With HSE12, we obtain for Cr2NiCu [P4/mmm] (on the lattice of Cr2PtCu) a density of states within about 0.4 eV of the Fermi level of 0.446 states/eV per atom and a largest spin moment on one atom of 3.926 μB. With DFT (r2SCAN), we obtain for CoNi4Ru2Al4 [P3m1, No. 156] ([11-20]–[1-100] shear strain: +2.25%) a density of states within about 0.4 eV of the Fermi level of 0.657 states/eV per atom, a spin polarisation near the Fermi level of -28.76 % and a largest spin moment on one atom of 1.163 μB. With DFT (PBEsol), we obtain for Ba3Sr3SnPb2Ge3 [C2, No. 5] a density of states within about 0.4 eV of the Fermi level of 0.449 states/eV per atom, a shear modulus (Hill average) of 20.60 GPa, a Young's modulus (Hill average) of 51.33 GPa, a Poisson's ratio (Hill average) of 0.246, a longitudinal speed of sound in a polycrystal of 3.226 km/s and a transverse speed of sound in a polycrystal of 1.873 km/s. With DFT (PBEsol), we obtain for Cs4CrGeBr12 [R-3m, No. 166] (uniaxially strained by -3% along [0001]) a density of states within about 0.4 eV of the Fermi level of 0.757 states/eV per atom, a spin polarisation near the Fermi level of 30.51 %, a largest spin moment on one atom of 2.161 μB, an energy relative to the unstrained cell of 1.929 meV/atom and a uniaxial stress, positive in tension of -0.632 GPa. Calculations on TaW3Se8 [Pmm2, No. 25] with HSE06+D3(BJ) yield a density of states within about 0.4 eV of the Fermi level of 0.188 states/eV per atom. With BEEF-vdW, we obtain for Fe5Pt4Ni4 [I4/m, No. 87] a density of states within about 0.4 eV of the Fermi level of 1.001 states/eV per atom, a spin polarisation near the Fermi level of -50.59 % and a largest spin moment on one atom of 2.827 μB. Calculations on PbGe10C3 [Imm2, No. 44] with DFT (r2SCAN) (remark: doubtful) yield a density of states within about 0.4 eV of the Fermi level of 0.227 states/eV per atom. Calculations on IrCoPbO6 [P-31c, No. 163] with DFT (r2SCAN) yield a density of states within about 0.4 eV of the Fermi level of 0.621 states/eV per atom and an energy relative to the P312 order of 0.708 meV/atom. Calculations on silicon ditelluride (SiTe2) [Pa-3, No. 205] with OFR2 yield a density of states within about 0.4 eV of the Fermi level of 0.574 states/eV per atom. With BEEF-vdW, we obtain for Fe2Al3Si [Fd-3m] a density of states within about 0.4 eV of the Fermi level of 0.619 states/eV per atom. With rev-vdW-DF2, we obtain for Pt3ZrTeSe7 [P3m1, No. 156] (uniaxially strained by -1.5% along [11-20]) a density of states within about 0.4 eV of the Fermi level of 0.313 states/eV per atom, an energy relative to the unstrained cell of 1.728 meV/atom and a uniaxial stress, positive in tension of -1.633 GPa. With vdW-DF-cx, we obtain for Zr27O49 [P3m1, No. 156] ((11-20) plane strained biaxially by +1.6%, remaining dimensions unchanged) (remark: doubtful: the cells may differ in a second way, such as a distortion that only some of them made, so their differences needn't come from the stated change) a density of states within about 0.4 eV of the Fermi level of 0.187 states/eV per atom. With rev-vdW-DF2, we obtain for chromium disulfide (CrS2) [Pa-3, No. 205] a density of states within about 0.4 eV of the Fermi level of 0.313 states/eV per atom, a spin polarisation near the Fermi level of -68.50 %, a largest spin moment on one atom of 2.336 μB and an energy relative to the octahedral (1T) structure of 19.70 meV/atom. As measured, unstrained MnN (θ, tetragonally distorted rocksalt, I4/mmm) has an ordered moment of 3.3 μB (for Mn, 298 K, neutron powder diffraction). With DFT (r2SCAN), we obtain for MnN [I4/mmm] (+2% biaxial strain in the (100) plane, other dimensions held) a density of states within about 0.4 eV of the Fermi level of 0.301 states/eV per atom, a largest spin moment on one atom of 3.546 μB, an energy relative to the unstrained cell of 11.58 meV/atom and a mean in-plane stress, positive in tension of 9.582 GPa. Calculations on Ge2Bi2S5 [P-3m1, No. 164] (ordered P-3m1 structure with 14% unlike-atom pairs) with r2SCAN+rVV10 yield a density of states within about 0.4 eV of the Fermi level of 0.176 states/eV per atom and an energy relative to the P-3m1 order with 29% unlike pairs of 31.27 meV/atom. Calculations on germylene (GeH2) [Pnma, No. 62] with DFT-LDA yield a density of states within about 0.4 eV of the Fermi level of 0.064 states/eV per atom.